First-principles data

Crystal & System & Functional & Remark & Switching barrier [meV per 10-atom cell] \\
\hline
1L CuInP2S6 (CuInP2S6 structure type) & -4% isotropic in-plane strain, all dipoles reversed in unison, cell fixed along the path & r²SCAN & not checked against measurements & 148.00 \\